With HSE06, as a correction to r2SCAN+rVV10, we obtain for the Cs<sub>2</sub>NaLi<sub>4</sub>SbTe<sub>2</sub>(11-20) surface [#160] (remark: a learned potential puts a cut that couldn't be used 0.08 J/m² lower) an ionisation energy by HSE06 of 3.37 eV and an electron affinity by HSE06 at the most stable face of 1.59 eV.